| Compound | Space group | Theory | Computed absorption edge offset above E_g [eV] | Threshold energy for direct absorption of 10 per micrometer [eV] | Ideal PCE at 0.5 μm absorber thickness (direct transitions only) [%] |
|---|---|---|---|---|---|
| AgCl6CrNa | C2 | r²SCAN+U shifted to the HSE06 gap | 0.02 | 2.11 | 29.6 |